TaNb5 (#10) by DFT-LDA → ⟨d⟩ from the Nb site to its 8 NNs 2.813 angstrom
Hf2NbGeO8 (C2/m) by GGA-PBEsol → ⟨d⟩ from the Nb site to its 8 NNs 2.118 angstrom